{"formula": "CuGe₂", "sg": "I4/mcm", "case": "relaxed from I4/mcm", "xc": "GGA-PBEsol", "density of states within about 0.2 eV of the Fermi level [states/eV per atom]": 0.369, "energy relative to the Fmmm structure [meV/atom]": 2.47}